{"formula": "cordylite-(Ce) NaBaCe2(CO3)4F", "xc": "r²SCAN+U", "√⟨u²⟩ per Cartesian component for Na at 298 K [Å]": 0.143, "√⟨u²⟩ per Cartesian component for Ba at 298 K [Å]": 0.098, "√⟨u²⟩ per Cartesian component for Ce at 298 K [Å]": 0.078, "√⟨u²⟩ per Cartesian component for C at 298 K [Å]": 0.087, "√⟨u²⟩ per Cartesian component for O at 298 K [Å]": 0.114, "√⟨u²⟩ per Cartesian component for F at 298 K [Å]": 0.207}
{"formula": "anti-CdI2-type Ta2C", "xc": "DFT (r2SCAN)", "√⟨u²⟩ per Cartesian component for Ta at 298 K [Å]": 0.047, "√⟨u²⟩ per Cartesian component for C at 298 K [Å]": 0.057}